| crystal | symmetry | system | functional | result |
|---|---|---|---|---|
| HfWO5 | Pmn21 | -1% biaxial strain in the (010) plane | PET-OMat-S (machine-learned potential) | V/N 14 A^3/atom |
| cubic SrMoO3 | - | at 2 GPa | DFT-PBE | mean density of states in a window of roughly ±0.2 eV centred on EF 0.346 states/eV per atom |
| Sr2ZrRuO6 | P4/mcc | - | DFT-PBE | V/N 13 A^3/atom |
| Al3V3N8 | P-6 | +2.25% shear strain between [1-100] and [0001] | DFT (LDA) | mean nearest-neighbour (NN) spacing 1.766 Å; minimum first-shell coordination distance d_min of N 1.720 Å; longest N bond length in the first coordination shell 1.911 Å |